[dielectric-dependent PBE0] amorphous Ti₀.₈Ta₀.₂O₂.₁/Si (remark: a learned potential made the glass; this method failed its lab check): calculated band-gap energy of the gate insulator = 4.865 eV